o-HfO2 in Pca21, Zr substitutional on Hf paired with a Si substitutional on Hf, charge -1, C1 symmetry, local vibrational mode: the only one, mainly a stretch of O-Si / HSE06 at r2SCAN's lattice (remark: its lab check passed, but had no case like this; may lie within the host's longitudinal optical band) / harmonic frequency 840 1/cm
Y/W co-doped orthorhombic Pbcn HfO2 with 12.5% Y and 6.25% W on the cation sites, 0 GPa, Hf26Y4W2O64 quasirandom supercell, single configuration / DFT-r2SCAN (remark: not checked against measurements) / shortest cell edge in the pseudocubic setting 4.944 Å / intermediate pseudocubic lattice parameter 5.242 Å / pseudocubic long-axis length 5.766 Å